First-principles data

Calculations on monoclinic Li4Sr4Sb3As in Pm, monoclinic (gap: HSE06, wavelength: 589, thickness: 500) with r2SCAN yield a calculated Kane parameter Ep for the transition across the lowest direct bandgap of 0.04 eV.
With r2SCAN, we obtain for Ca7SnGe12O32 in Cm (gap: HSE06, wavelength: 589, thickness: 500) a calculated Kane parameter Ep for the transition across the lowest direct bandgap of 0.01 eV.
With r²SCAN+U, we obtain for LiCa6Co(SeO3)8 in I-4 (gap: HSE06, wavelength: 589, thickness: 500) a calculated Kane parameter Ep for the transition across the lowest direct bandgap of 0.01 eV.
Calculations on monoclinic LiSrCaMg2ScN4 in P2_1/m, monoclinic (gap: HSE06, wavelength: 589, thickness: 500) with r2SCAN yield a calculated Kane parameter Ep for the transition across the lowest direct bandgap of 0.30 eV.
With r2SCAN, we obtain for rhombohedral Mg7HfSn7GeF48 in R3, rhombohedral (gap: HSE06, wavelength: 589, thickness: 500) a calculated Kane parameter Ep for the transition across the lowest direct bandgap of 0.00 eV.
Calculations on triclinic HgC12F23 in P-1, triclinic (gap: HSE06, wavelength: 589, thickness: 500) with r2SCAN yield a calculated Kane parameter Ep for the transition across the lowest direct bandgap of 0.17 eV.
Calculations on tetragonal Mg3Hg2Be5F20 (magnesium mercury beryllium fluoride) in I4_1/a, tetragonal (gap: HSE06, wavelength: 589, thickness: 500) with r2SCAN yield a calculated Kane parameter Ep for the transition across the lowest direct bandgap of 0.00 eV.
Calculations on triclinic Y8WMo7O24 (yttrium tungsten molybdenum oxide) in P1, triclinic (gap: HSE06, wavelength: 589, thickness: 500) with r²SCAN+U yield a calculated Kane parameter Ep for the transition across the lowest direct bandgap of 0.12 eV.
With r2SCAN, we obtain for tetragonal Li2Ba2Mg2Al2GeSiN8 in P-4, tetragonal (gap: HSE06, wavelength: 589, thickness: 500) a calculated Kane parameter Ep for the transition across the lowest direct bandgap of 0.11 eV.
With r2SCAN, we obtain for rhombohedral SrBON in R3c, rhombohedral (gap: HSE06, wavelength: 589, thickness: 500) a calculated Kane parameter Ep for the transition across the lowest direct bandgap of 0.08 eV.
With r2SCAN, we obtain for orthorhombic K4TiSiAs4 in I222, orthorhombic (gap: HSE06, wavelength: 589, thickness: 500) a calculated Kane parameter Ep for the transition across the lowest direct bandgap of 0.02 eV.
With r2SCAN, we obtain for orthorhombic CsNd2CuSe4 (cesium neodymium copper selenide) in Cmcm, orthorhombic (gap: HSE06, wavelength: 589, thickness: 500) (remark: 4f levels left out) a calculated Kane parameter Ep for the transition across the lowest direct bandgap of 0.00 eV.
With r2SCAN, we obtain for tetragonal Ca2CuAlO3S in P4/nmm, tetragonal (gap: HSE06, wavelength: 589, thickness: 500) a calculated Kane parameter Ep for the transition across the lowest direct bandgap of 1.31 eV.
Calculations on Ti16Ge8O47Te in P1 (gap: HSE06, wavelength: 589, thickness: 500) with r2SCAN yield a calculated Kane parameter Ep for the transition across the lowest direct bandgap of 0.00 eV.
Calculations on CsGa4O(OH)3F8 in Cm (gap: G0W0, wavelength: 589, thickness: 500) with r2SCAN yield a calculated Kane parameter Ep for the transition across the lowest direct bandgap of 0.25 eV.
With r2SCAN, we obtain for monoclinic Y4HfNb2O12 (yttrium hafnium niobium oxide) in C2/m, monoclinic (gap: HSE06, wavelength: 589, thickness: 500) a calculated Kane parameter Ep for the transition across the lowest direct bandgap of 0.00 eV.
Calculations on wurtzite BP in P6_3mc, hexagonal (gap: HSE06, wavelength: 589, thickness: 500) with r2SCAN yield a calculated Kane parameter Ep for the transition across the lowest direct bandgap of 0.89 eV.
Calculations on hexagonal KNbO2 (potassium niobium oxide) in P6_3/mmc, hexagonal (gap: HSE06, wavelength: 589, thickness: 500) with r2SCAN yield a calculated Kane parameter Ep for the transition across the lowest direct bandgap of 2.97 eV.
With r2SCAN, we obtain for orthorhombic KNd2CuS4 (potassium neodymium copper sulfide) in Cmcm, orthorhombic (gap: HSE06, wavelength: 589, thickness: 500) (remark: 4f levels left out) a calculated Kane parameter Ep for the transition across the lowest direct bandgap of 0.00 eV.
Calculations on triclinic Cs6InGaNb8W8O48 in P1, triclinic (gap: HSE06, wavelength: 589, thickness: 500) with r²SCAN+U yield a calculated Kane parameter Ep for the transition across the lowest direct bandgap of 0.10 eV.